Relaxed structures from a DFT study of rock-salt MgO with 4 Be for Mg in 16 formula units; one quasi-random cell, (001) film clamped to the lattice of VN

They can include metastable forms, forms that only their symmetry keeps from distorting, and reference structures, such as a clean host or a free molecule. Many lattices were held, and may come from another functional. Learned potentials proposed many of the starting structures, and made any amorphous part.

A crystal, started in the rock salt structure (4 Be, 12 Mg and 16 O atoms), loosely relaxed in PBEsol while clamped as a (001) film:
32
Lattice="4.0593 4.0688 4.1696 4.1768 4.1564 -4.3628 -3.9578 4.0549 -4.272" pbc="T T T"
Be 0.654 6.702 -6.927
O 2.076 6.187 -6.485
O 2.217 10.134 -6.478
O 0.299 8.098 -6.358
O 4.202 6.057 -4.382
Mg 4.216 8.193 -4.389
Mg 0.051 4.135 -4.331
O 2.046 4.099 -4.289
Mg -1.84 6.14 -4.343
Mg 2.113 6.134 -4.27
Mg 0.212 8.12 -4.282
O 4.282 10.291 -4.256
O -2.062 4.116 -4.072
O 0.11 6.134 -4.12
O 2.23 8.212 -4.057
Be 2.623 8.628 -2.572
Be -1.796 4.371 -2.44
Mg -0.048 2.058 -2.161
Mg 2.202 4.01 -2.231
Mg 4.123 6.066 -2.222
O 4.072 8.113 -2.226
Mg 6.135 8.23 -2.2
O 2.136 10.107 -2.229
O -0.176 4.076 -2.103
O 2.131 5.984 -2.147
Mg 0.149 6.16 -2.105
Be 0.448 8.444 -0.477
Mg 2.125 6.106 -0.147
O 4.116 6.124 -0.057
Mg 6.183 6.193 -0.12
O 2.056 4.054 -0.013
O 4.014 4.108 2.276

A crystal, started in the rock salt structure (4 Be, 12 Mg and 16 O atoms), loosely relaxed in PBEsol while clamped as a (001) film:
32
Lattice="4.1529 4.1468 4.1824 4.0832 4.0784 -4.3755 -4.0514 3.9769 -4.2847" pbc="T T T"
Be 0.448 6.636 -6.975
O 1.884 6.139 -6.562
O 2.033 9.981 -6.472
O 0.055 7.993 -6.39
Be 2.251 8.362 -6.1
O 2.087 8.132 -4.512
O 4.06 5.931 -4.404
O 1.885 4.034 -4.317
Mg 1.976 6.055 -4.29
Mg 0.041 8.049 -4.304
Mg 4.074 8.15 -4.307
O 4.162 10.311 -4.298
Mg -0.087 4.055 -4.244
O -0.04 6.061 -4.14
O 3.973 8.078 -2.267
Mg -0.146 2.033 -2.173
Mg 2.076 3.98 -2.216
O 2.032 5.962 -2.203
Mg 4.035 6.013 -2.238
Mg 6.016 8.225 -2.2
O -0.208 4.044 -2.078
Mg 0.046 6.133 -2.13
Be 2.52 8.606 -1.977
Be 0.386 8.397 -0.591
O 2.02 8.203 -0.458
Mg 2.081 6.132 -0.191
O 4.064 6.135 -0.055
Mg 2.037 2.076 0.044
O 1.987 4.063 0.003
Mg 6.142 6.21 -0.038
O 6.088 6.104 2.018
O 3.96 4.165 2.187

A crystal, started in the rock salt structure (4 Be, 12 Mg and 16 O atoms), loosely relaxed in PBEsol while clamped as a (001) film:
32
Lattice="4.0947 4.0769 4.2126 4.1414 4.1483 -4.4057 -3.9931 4.0468 -4.3149" pbc="T T T"
Be 0.622 6.814 -7.031
O 2.012 6.242 -6.555
O 2.184 10.127 -6.527
O 0.122 8.11 -6.403
Mg 0.074 4.172 -4.43
O 2.164 4.163 -4.39
O 4.097 6.045 -4.425
Mg -1.93 6.071 -4.424
Mg 0.134 8.15 -4.357
Mg 4.171 8.228 -4.434
Mg 2.05 6.242 -4.313
O 4.248 10.396 -4.317
O 0.079 6.159 -4.158
O 2.19 8.253 -4.085
O -1.902 4.126 -4.04
Be 2.593 8.646 -2.587
Be -1.625 4.428 -2.522
Mg 6.069 8.277 -2.357
Mg 4.116 6.054 -2.273
O 4.063 8.129 -2.274
O 2.095 10.119 -2.261
Mg -0.061 2.07 -2.188
Mg 2.117 4.045 -2.183
O 2.111 6.044 -2.178
O -0.069 4.112 -2.086
Mg 0.144 6.232 -2.139
Be 7.894 8.509 -0.556
Mg 2.138 6.228 -0.177
O 4.151 6.171 -0.069
Mg 6.183 6.207 -0.127
O 2.025 4.072 -0.021
O 3.925 4.153 2.269

A crystal, started in the rock salt structure (4 Be, 12 Mg and 16 O atoms), relaxed in PBEsol while clamped as a (001) film:
32
Lattice="4.0792 4.0663 4.1756 4.1569 4.1589 -4.3688 -3.9777 4.0574 -4.278" pbc="T T T"
O 0.28 8.189 -6.672
Be 1.808 7.784 -6.263
O 2.135 8.174 -4.751
O 0.089 6.076 -4.524
Mg 2.203 10.17 -4.496
Mg 2.214 6.168 -4.376
Mg 0.159 8.162 -4.391
O 2.342 4.131 -4.293
Be 4.04 11.874 -4.054
O 0.257 8.141 -2.374
O 0.193 4.103 -2.254
Mg 4.2 6.249 -2.328
O 2.117 6.288 -2.266
O 4.254 8.323 -2.278
O 2.304 10.189 -2.305
O -1.906 2.123 -2.162
Mg 2.17 4.116 -2.175
Mg 0.028 6.071 -2.233
Mg 0.138 2.072 -2.117
Be 3.749 9.743 -1.915
Be 1.71 7.828 -1.828
O 2.081 8.122 -0.334
O 4.168 6.142 -0.174
O 0.075 6.191 -0.158
Mg 0.033 4.13 -0.081
O 2.125 4.131 -0.104
Mg 4.144 8.118 -0.094
Mg 1.974 1.994 0.027
O 0.03 2.137 -0.032
Mg 2.102 6.149 -0.015
O 2.048 2.149 2.045
Mg 2.136 4.146 2.07
